r²SCAN with a full core hole predicts that an O atom (neighbours Ga at 1.85 Å (which has 4 O), Ga at 1.87 Å (4 O), In at 2.28 Å (6 O); 2.49 Å from the defect) at an O vacancy (charge 0; the missing O was bonded to 2 Ga and 1 Zn; nearest metals Ga at 1.6 Å, Zn at 1.7 Å, Ga at 2.2 Å, Ga at 2.6 Å and In at 3.3 Å) in amorphous mixed oxide of indium, gallium and zinc in the atomic proportions 1:4:1 (remark: such values missed their lab check; a learned potential made the glass) has an O K-edge XANES onset shift (same atom, with defect minus without) of -0.27 eV and an O K-edge NEXAFS centroid shift referenced to the same atom without the defect of -0.21 eV.
LAK with a full core hole on r²SCAN geometries gives an O atom (neighbours Ga at 1.83 Å (which has 4 O), Ga at 1.88 Å (4 O), Zn at 2.06 Å (4 O); 2.06 Å from the defect) at an O vacancy (charge +2; the missing O was bonded to 3 Ga; nearest metals Ga at 2.1 Å, Ga at 2.1 Å, Ga at 2.6 Å, Ga at 2.8 Å and Zn at 2.9 Å) in amorphous gallium zinc oxide with an atomic Ga:Zn ratio of 2:1 (remark: such values missed their lab check; a learned potential made the glass) an O K-edge XANES onset shift (same atom, with defect minus without) of -0.28 eV and an O K-edge NEXAFS centroid shift referenced to the same atom without the defect of -0.41 eV.
r²SCAN with half a core hole gives an O atom (neighbours Ga at 1.85 Å (which has 4 O), Zn at 1.99 Å (4 O), Zn at 2.00 Å (4 O), In at 2.44 Å (5 O); 1.94 Å from the defect) at an O vacancy (charge +2; the missing O was bonded to 1 In and 2 Zn; nearest metals Zn at 2.0 Å, In at 2.2 Å, Zn at 2.4 Å, Ga at 2.7 Å and Ga at 2.7 Å) in a-InGaZnO₄ (remark: such values missed their lab check; a learned potential made the glass) an O K-edge XANES onset shift (same atom, with defect minus without) of -0.22 eV and an O K-edge NEXAFS centroid shift referenced to the same atom without the defect of -0.05 eV.
r²SCAN with half a core hole gives an O atom (neighbours In at 2.10 Å (which has 5 O), In at 2.15 Å (5 O), In at 2.21 Å (5 O), In at 2.52 Å (6 O); 2.56 Å from the defect) at an O vacancy (charge 0; the missing O was bonded to 3 In; nearest metals In at 1.5 Å, In at 2.1 Å, In at 2.5 Å, Zn at 2.8 Å and Zn at 3.3 Å) in amorphous mixed oxide of indium, gallium and zinc in the atomic proportions 4:2:3 (remark: such values missed their lab check; a learned potential made the glass) an O K-edge XANES onset shift (same atom, with defect minus without) of -0.56 eV and an O K-edge NEXAFS centroid shift referenced to the same atom without the defect of -0.15 eV.